First-principles data

LAK on r2SCAN geometries gives an In atom (bonded to 4 O; to 5 O without the defect; 2.52 Å from the defect) at an O vacancy (charge +2; the missing O was bonded to 1 In and 3 Zn; nearest metals Zn at 1.9 Å, Zn at 2.3 Å, Zn at 2.4 Å, In at 2.5 Å and In at 3.3 Å) in In-Zn-O in the amorphous phase (In:Zn at. ratio 2:1) (remark: such values missed their lab check, which had only other elements; a learned potential made the glass) a C_Q (e²qQ/h) of ¹¹⁵In of 91 MHz.
r2SCAN meta-GGA predicts that an In atom (bonded to 6 O; 3.71 Å from the defect) at interstitial H (charge +1; as a hydroxyl; nearest metals Ga at 2.5 Å, In at 2.7 Å, Ga at 2.9 Å, In at 3.1 Å and Zn at 3.1 Å) in a-InGaZnO4 obtained at a quenching rate of 3 K ps⁻¹ (remark: such values missed their lab check, which had only other elements; a learned potential made the glass) has a C_Q (e²qQ/h) of ¹¹⁵In of -178 MHz and a quadrupolar asymmetry of 0.76.
HSE06 on r2SCAN geometries gives an In atom (bonded to 5 O; 3.61 Å from the defect) at an O vacancy (charge 0; the missing O was bonded to 1 In and 2 Ga; nearest metals In at 1.8 Å, Ga at 1.8 Å, Ga at 2.7 Å, Ga at 3.0 Å and In at 3.6 Å) in In-Ga-O in the amorphous phase (In:Ga at. ratio 2:1) (remark: such values missed their lab check, which had only other elements; a learned potential made the glass; the structure isn't a minimum in HSE06; it may ionize in a larger cell) a C_Q (e²qQ/h) of ¹¹⁵In of -339 MHz.
HSE06 on r2SCAN geometries predicts that an In atom (bonded to 6 O; 2.78 Å from the defect) at an O vacancy holding one H (charge -1; as H on metal; the missing O was bonded to 1 In and 3 Zn; nearest metals In at 1.5 Å, Zn at 1.8 Å, Zn at 1.9 Å, Zn at 2.2 Å and In at 3.3 Å) in In-Zn-O in the amorphous phase (In:Zn at. ratio 1:3) (remark: such values missed their lab check, which had only other elements; a learned potential made the glass; it may ionize in a larger cell; metals trap two of the electrons, and in HSE06 such forms are almost never as stable as charge +1) has a C_Q (e²qQ/h) of ¹¹⁵In of 72 MHz.
HSE06 on r2SCAN geometries gives an In atom (bonded to 6 O; 3.72 Å from the defect) at an O vacancy holding one H (charge -1; as H on metal; the missing O was bonded to 2 In and 1 Ga; nearest metals Ga at 1.6 Å, In at 1.6 Å, In at 2.8 Å, Ga at 3.2 Å and Zn at 3.5 Å) in non-crystalline In–Ga–Zn oxide with [In]:[Ga]:[Zn] = 2:1:2 (remark: such values missed their lab check, which had only other elements; a learned potential made the glass; it may ionize in a larger cell; metals trap two of the electrons, and in HSE06 such forms are almost never as stable as charge +1) a C_Q (e²qQ/h) of ¹¹⁵In of 188 MHz.
HSE06 on r2SCAN geometries gives an In atom (bonded to 4 O at 2.05 to 2.10 Å) in non-crystalline In–Ga–Zn oxide with [In]:[Ga]:[Zn] = 3:1:1 (melt-quench model no. 5, without defects) (remark: such values missed their lab check, which had only other elements; a learned potential made the glass) a C_Q (e²qQ/h) of ¹¹⁵In of 239 MHz.
r2SCAN meta-GGA gives an In atom (bonded to 5 O; to 6 O without the defect; 2.59 Å from the defect) at an O vacancy (charge 0; the missing O was bonded to 2 In, 1 Ga and 1 Zn; nearest metals Zn at 1.7 Å, Ga at 2.0 Å, In at 2.4 Å, In at 2.6 Å and Ga at 3.2 Å) in non-crystalline In–Ga–Zn oxide with [In]:[Ga]:[Zn] = 4:1:1 (remark: such values missed their lab check, which had only other elements; a learned potential made the glass; the sign means little, as η is near 1) a C_Q (e²qQ/h) of ¹¹⁵In of 250 MHz and a quadrupolar asymmetry of 0.95.
r2SCAN meta-GGA predicts that an In atom (bonded to 4 O; 3.36 Å from the defect) at interstitial H (charge +1; as a hydroxyl; nearest metals In at 2.5 Å, In at 2.6 Å, In at 2.6 Å, In at 2.8 Å and In at 3.1 Å) in amorphous In-Ga-Zn oxide (In:Ga:Zn = 10:1:1) (remark: such values missed their lab check, which had only other elements; a learned potential made the glass; includes a lasting rearrangement of the glass) has a C_Q (e²qQ/h) of ¹¹⁵In of 310 MHz and a quadrupolar asymmetry of 0.18.
LAK on r2SCAN geometries gives an In atom (bonded to 6 O; 2.64 Å from the defect) at an O vacancy holding two H (charge +2; as one H on metal and a hydroxyl; the missing O was bonded to 1 In, 1 Ga and 1 Zn; nearest metals Zn at 1.9 Å, Ga at 2.1 Å, In at 2.9 Å, Ga at 3.3 Å and Ga at 3.3 Å) in amorphous In-Ga-Zn oxide (In:Ga:Zn = 1:2:1) (remark: such values missed their lab check, which had only other elements; a learned potential made the glass) a C_Q (e²qQ/h) of ¹¹⁵In of 205 MHz.
HSE06 on r2SCAN geometries predicts that an In atom (neighbours O at 2.00, 2.11, 2.13, 2.30 and 2.36 Å; nearest metal Ga at 3.03 Å; 2.39 Å from the defect) at an O vacancy (charge +2; the missing O was bonded to 2 In and 2 Ga; nearest metals Ga at 2.2 Å, In at 2.4 Å, In at 2.5 Å, Ga at 3.0 Å and Ga at 3.3 Å) in amorphous In-Ga-Zn oxide (In:Ga:Zn = 2:3:1) (remark: such values missed their lab check, which had only other elements; a learned potential made the glass) has a C_Q (e²qQ/h) of ¹¹⁵In of 223 MHz and a quadrupolar asymmetry of 0.55.
r2SCAN meta-GGA gives an In atom (bonded to 6 O at 2.13 to 2.42 Å) in amorphous In-Ga-Zn oxide (In:Ga:Zn = 1:1:2) (defect-free, quenched sample 7) (remark: such values missed their lab check, which had only other elements; a learned potential made the glass) a C_Q (e²qQ/h) of ¹¹⁵In of 147 MHz and a quadrupolar asymmetry of 0.52.
LAK on r2SCAN geometries predicts that an In atom (bonded to 4 O; to 5 O without the defect; 2.44 Å from the defect) at an O vacancy (charge +2; the missing O was bonded to 1 In and 3 Zn; nearest metals Zn at 2.3 Å, In at 2.4 Å, Zn at 2.8 Å, Zn at 2.9 Å and Zn at 3.0 Å) in In-Zn-O in the amorphous phase (In:Zn at. ratio 1:2) (remark: such values missed their lab check, which had only other elements; a learned potential made the glass) has a C_Q (e²qQ/h) of ¹¹⁵In of 172 MHz.
r2SCAN meta-GGA gives an In atom (bonded to 5 O at 2.03 to 2.37 Å) in non-crystalline In–Ga–Zn oxide with [In]:[Ga]:[Zn] = 3:2:1 (melt-quench model no. 3, without defects) (remark: such values missed their lab check, which had only other elements; a learned potential made the glass) a C_Q (e²qQ/h) of ¹¹⁵In of 180 MHz and a quadrupolar asymmetry of 0.39.
HSE06 on r2SCAN geometries predicts that an In atom (bonded to 5 O; to 6 O without the defect; 2.88 Å from the defect) at interstitial H (charge -1; as H on metal; nearest metals In at 1.9 Å, In at 2.1 Å, In at 2.9 Å, In at 3.3 Å and In at 3.4 Å) in amorphous In2O3 (remark: such values missed their lab check, which had only other elements; a learned potential made the glass; usually not the lowest form at this charge) has a C_Q (e²qQ/h) of ¹¹⁵In of -191 MHz.
HSE06 on r2SCAN geometries predicts that an In atom (bonded to 5 O; to 6 O without the defect; 3.91 Å from the defect) at an O vacancy (charge +2; the missing O was bonded to 3 In and 1 Zn; nearest metals Zn at 2.1 Å, In at 2.5 Å, In at 2.6 Å, In at 2.8 Å and Zn at 3.1 Å) in non-crystalline In–Ga–Zn oxide with [In]:[Ga]:[Zn] = 5:1:3 (remark: such values missed their lab check, which had only other elements; a learned potential made the glass; includes a lasting rearrangement of the glass) has a C_Q (e²qQ/h) of ¹¹⁵In of -297 MHz.
r2SCAN meta-GGA predicts that an In atom (bonded to 4 O at 2.00 to 2.22 Å) in In-Ga-O in the amorphous phase (In:Ga at. ratio 3:1) (melt-quench model no. 7, without defects) (remark: such values missed their lab check, which had only other elements; a learned potential made the glass) has a C_Q (e²qQ/h) of ¹¹⁵In of -417 MHz and a quadrupolar asymmetry of 0.75.